Simulation summary

Crystal & Symmetry & Case & Functional & Remark & Result \\
\hline
tetragonal Mn2Ir2Co2GaSi & P-4m2 & Sn dopant on a Ga site, 1 in 4 & r²SCAN & - & density of states within about 0.4 eV of the Fermi energy 0.361 states/eV per atom; spin polarization near the Fermi level 56.87 %; total spin magnetic moment of the cell 37.49 μB; maximum atom-resolved spin moment 3.597 μB \\
trigonal Pb6S5Se & P-3m1 & Te dopant on a S site (site 2 of 3), 1 in 15 & optB86b-vdW & - & calculated maximum gap around the Fermi energy 0.424 eV; calculated energy gap between occupied and unoccupied states 0.424 eV \\
hexagonal TaFeGe (11-20) surface & P63mc & 4.1 Å film & GGA-PBEsol & - & surface energy 2.1 J m-2 \\
tetragonal CoGa3 (100) surface & P42/mnm & 12.4 Å film & MS2 & doubtful: it includes the strain energy of another functional's geometry & surface energy 1.9 J m-2 \\